Computed values

Formula  Case  Method  Result  expt.
rock-salt rubidium fluoride  -  HSE06@PBE  calculated direct band gap 7.964 eV  band gap = 10.3 eV (NaCl structure)
body-centered cubic strontium  -1.5% biaxial strain in the (111) plane  WC  density of states N(E) averaged over approximately E_F ± 0.2 eV 1.284 states/eV per atom; mean Fermi velocity ⟨v_F⟩ 2.623 10⁵ m/s  -